{"compound": "C3Ge2Si5", "space_group": "Imm2, #44", "system": "Ga_{Si} (site 3 of 3), 20% Ga doping", "method": "DFT-PBEsol", "remark": "doubtful", "density of states within about 0.4 eV of the Fermi level [states/eV per atom]": 0.082}
{"compound": "GeSi3W2", "space_group": "Cmmm, #65", "system": "Mo_{W} (next to 10 Si), on 1 of 8 sublattice sites", "method": "DFT-r2SCAN", "substitution energy [eV]": -0.49}
{"compound": "Hf2TaWC3", "space_group": "R3m", "system": "Nb substituting for Ta, 1 in 4", "method": "DFT-r2SCAN", "remark": "doubtful: it includes the strain energy of another functional's geometry", "substitution energy [eV]": 0.32}
{"compound": "AlAsGaN", "space_group": "P3m1, #156", "system": "(11-20) face, 5.4 Å thick film", "method": "DFT-r2SCAN", "electron affinity [eV]": 4.58}
{"compound": "AlCInTe", "space_group": "R3m, #160", "method": "revTPSS", "mean electron mass [m_e]": 0.07}
{"compound": "willemite-II Si3N4", "space_group": "I-43d", "system": "Se substituting for N, 1 in 16", "method": "mBJ", "net spin moment of the cell [μB]": 1, "largest spin moment on one atom [μB]": 0.039}
{"compound": "Al4CuNiW2", "space_group": "P4/mmm, #123", "system": "neutral v_{Ni}, 32-atom simulation cell, with respect to the elemental phases", "method": "DFT-PBEsol", "defect formation energy [eV]": 1.89}
{"compound": "AlGaO3", "system": "Sn_{Ga} in a sheet, on 1 of 7 sublattice sites", "method": "DFT-PBEsol", "substitution energy [eV]": 2.94}
{"compound": "LiTaO3", "space_group": "C2/m", "experiment": "LiTaO3 (3m, R3c): density 7.45 g/cm³ (single crystal)", "method": "DFT-PBEsol", "density [g/cm³]": 6.562, "mean distance to the nearest neighbour [Å]": 1.987, "lattice constant a [Å]": 5.056, "lattice constant b [Å]": 9.580, "lattice constant c [Å]": 5.052, "β of the conventional cell [°]": 102.7}
{"compound": "rock salt PbTe", "system": "(001) face, 16.1 Å thick film", "experiment": "PbTe (Fm-3m): electron affinity 4.7 eV", "method": "HSE06@PBE", "electron affinity [eV]": 3.58}
{"compound": "Cu2Te2Tl", "space_group": "I4/mmm, #139", "method": "DFT-PBE", "density of states within about 0.2 eV of the Fermi level [states/eV per atom]": 0.324}
{"compound": "delta-GaSe", "space_group": "P63mc, #186", "system": "two-dimensional structure, 3 ML", "method": "PET-OMat-S+D3(BJ) (machine-learned potential)", "cleavage energy [J/m2]": 0.30}